First-principles data

TaTiB<sub>2</sub> (Pmmm, #47) by Meep, on r2SCAN → contrast of the reticle's dense line/space pattern 95.2 %, best focus (BF) difference between two pitches on the photomask 5.9 nm
Re<sub>4</sub>CaB<sub>4</sub> (P4<sub>2</sub>/n, #86) by Meep, on r2SCAN → contrast of the reticle's dense line/space pattern 95.5 %, best focus (BF) difference between two pitches on the photomask 5.7 nm
Ta<sub>2</sub>HfSb (Cmcm, #63) by Meep, on r2SCAN+rVV10 → contrast of the reticle's dense line/space pattern 92.8 %, best focus (BF) difference between two pitches on the photomask 7.5 nm
HfRu2Ir2Ga3 (R3m) by Meep, on r2SCAN+rVV10 → contrast of the reticle's dense line/space pattern 96.1 %, best focus (BF) difference between two pitches on the photomask 5.4 nm
SrAg4In8 (I4/mmm) by Meep, on r2SCAN → contrast of the reticle's dense line/space pattern 94.9 %, best focus (BF) difference between two pitches on the photomask 19.5 nm
Al<sub>3</sub>Os<sub>2</sub>TcGe<sub>2</sub> (P4/mmm, #123) by Meep, on r2SCAN → contrast of the reticle's dense line/space pattern 94.6 %, best focus (BF) difference between two pitches on the photomask 5.7 nm
Sn<sub>2</sub>Ta<sub>5</sub>Ge (I4/mcm, #140) by Meep, on r2SCAN → contrast of the reticle's dense line/space pattern 96.2 %, best focus (BF) difference between two pitches on the photomask 5.3 nm
In<sub>4</sub>AgRh<sub>3</sub> (P4/mmm, #123) by Meep, on r2SCAN → contrast of the reticle's dense line/space pattern 96.4 %, best focus (BF) difference between two pitches on the photomask 6.1 nm
GaCo<sub>6</sub>P<sub>2</sub> (P-62m, #189) by Meep, on r2SCAN → contrast of the reticle's dense line/space pattern 96.4 %, best focus (BF) difference between two pitches on the photomask 6.0 nm
Ta<sub>2</sub>BN (Cmcm, #63) by Meep, on r2SCAN → contrast of the reticle's dense line/space pattern 97.9 %, best focus (BF) difference between two pitches on the photomask 5.5 nm
Os<sub>2</sub>BaSi<sub>2</sub> (Fddd, #70) by Meep, on r2SCAN → contrast of the reticle's dense line/space pattern 97.0 %, best focus (BF) difference between two pitches on the photomask 5.1 nm
Hf3Bi (Pm-3n) by Meep, on r2SCAN → contrast of the reticle's dense line/space pattern 93.8 %, best focus (BF) difference between two pitches on the photomask 7.7 nm
A15 Mo<sub>3</sub>Ge by Meep, on r2SCAN → contrast of the reticle's dense line/space pattern 93.6 %, best focus (BF) difference between two pitches on the photomask 6.9 nm
CuNbSi (Pnma, #62) by Meep, on r2SCAN → contrast of the reticle's dense line/space pattern 94.1 %, best focus (BF) difference between two pitches on the photomask 5.9 nm
Ca4In2O (I41/amd) by Meep, on r2SCAN → contrast of the reticle's dense line/space pattern 94.9 %, best focus (BF) difference between two pitches on the photomask 13.4 nm
DyHg (Pm-3m) by Meep, on r2SCAN → contrast of the reticle's dense line/space pattern 92.9 %, best focus (BF) difference between two pitches on the photomask 12.4 nm
alpha-cobalt (P6<sub>3</sub>/mmc, #194) by Meep, on r2SCAN → contrast of the reticle's dense line/space pattern 95.1 %, best focus (BF) difference between two pitches on the photomask 11.9 nm
AgIn2 (Fm-3m) by Meep, on r2SCAN → contrast of the reticle's dense line/space pattern 94.8 %, best focus (BF) difference between two pitches on the photomask 18.9 nm